Computed values

crystal	symmetry	case	theory	result
TiSeS2	P2_1/m	-	rev-vdW-DF2	formation energy -1.0 eV per atom
Na4Pd2O	P4/nmm	-	GGA-PBEsol	resistivity at 300 K of a square wire 8 nm wide 19.9 μΩ cm
tungsten diselenide	P-6m2	-	r2SCAN+rVV10	magnetic moment 0.0 μB per atom
vanadium dioxide	P4_2nm	transition: Curie	r2SCAN meta-GGA	energy of disordered spins above the order 113 meV per spin; share of their size that disordered spins keep 81 %; change of pressure as the spins disorder 0.4 GPa